Computed values

Formula & Space group & Functional & Magnetic moment [μB/atom] \\
\hline
GaLi2GeO3N & Ama2, #40 & HSE06 & 0.00 \\